DFT results

| crystal | space group | case | theory | result |
|---|---|---|---|---|
| monoclinic Ti$_2$Co$_2$SiGe | P2$_1$/m | 2/2 superlattice | PET-OMat-S (machine-learned potential) | ΔH$_f$ -0.72 eV per atom |
| Hf4C3S | Cmmm | - | hybrid DFT (HSE06) | density of states within about 0.4 eV of the Fermi energy 0.192 states/eV per atom |